Task: estimate the PBEsol+DMFT result for Mn2CoAl3 [P4/mmm, No. 123].
Answer: largest local d moment surviving at long times in the paramagnet 2.229 Bohr magnetons and maximum equal-time d-shell moment 2.736 Bohr magnetons

Task: estimate the HSE06 result for the (10-10) surface of Sc3ZnAl3Ge2 [P-62m] (17.6 Å film).
Answer: E_vac − EF 3.33 eV